First-principles data

TaRu5 (space group Amm2) was studied in TM, where its N(E) within ~0.4 eV of EF equals 0.985 states/eV per atom.